Calculated properties

* Ba2Pt6AlP (R-3m), (11-20) surface, 9.8 Å film: PBEsol E<sub>surf</sub> 1.17 J/m²
* CrAs<sub>2</sub> (Cmc2<sub>1</sub>), (0 1 0) face, slab thickness = 11.3 Å: HISS (remark: doubtful: it includes the strain energy of another functional's geometry) E<sub>surf</sub> 1.03 J/m²